| Crystal | Space group | System | Method | Density [g/cm³] | Mean distance to the nearest neighbour [Å] | Lattice constant a [Å] | Lattice constant b [Å] | Lattice constant c [Å] | Β of the conventional cell [°] |
|---|---|---|---|---|---|---|---|---|---|
| Y2Co4SiGe | C2/m | 2 + 2 superlattice | DFT (PBEsol) | 7.007 | 2.400 | 16.46 | 3.886 | 7.622 | 90.02 |